First-principles data

With LDA, we obtain for a free-standing 2D crystal of SSb2Sc2Se4Te (remark: doubtful: it includes the strain energy of another functional's geometry) an energy of mixing from ScSbSe2Te and ScSbSe2S as such sheets of -3.148 meV/atom.
Calculations on a free-standing 2D crystal of S3Sb4Sc4Se8Te with PET-MAD-S 1.6+D3(BJ) (machine-learned potential) (remark: doubtful: the cell and its end members may not have kept one structure) yield an energy of mixing from ScSbSe2Te and ScSbSe2S as such sheets of -4.233 meV/atom.